1. SrBe3O4 (space group P-62c), at 300 K: DFT (r2SCAN) lattice thermal conductivity 9.3 W/m-K, κL (isotopically pure) 9.3 W/m-K, lattice thermal conductivity κL for 100 nm grains 7.6 W/m-K, phonon thermal diffusivity 3.8 mm²/s, constant-volume volumetric heat capacity ρc_v 2.48 MJ/(m³ K), heat-capacity-weighted anharmonic linewidth (% of frequency) 1.8
2. T2-MgAl₂C₂ (space group #164): DFT (r2SCAN) (remark: without LO-TO splitting) top zone-centre optical mode 658 1/cm
3. 1T-platinum disulfide (space group #164), holes: r²SCAN with spin–orbit coupling (remark: The undoped crystal's own electrons and holes change the coefficient by 10 μV/K or more up to 10¹⁸ per cm³ at 600 K and up to 10¹⁹ at 900 K, and the second set's often at heavier doping and lower temperature too. Those values, of which some even have their sign reversed, hang on the gap, and on giving electrons and holes the same relaxation time. r2SCAN usually makes a gap too narrow. HSE06 gives these bands a gap of 1.30 eV) Seebeck coefficient at 900 K and a carrier concentration of 1e+18 cm⁻³ -53 μV K⁻¹, Seebeck coefficient at 900 K and a carrier concentration of 1e+19 cm⁻³ 452 μV K⁻¹, Seebeck coefficient at 900 K and a carrier concentration of 1e+20 cm⁻³ 367 μV K⁻¹, Seebeck coefficient at 900 K and a carrier concentration of 1e+21 cm⁻³ 180 μV K⁻¹
4. CaZrTeO₆ (space group #163): DFT (r2SCAN) electron Fröhlich coupling constant 3.12, Eb (electron polaron) 207 meV, mean LO phonon frequency ωLO 66 meV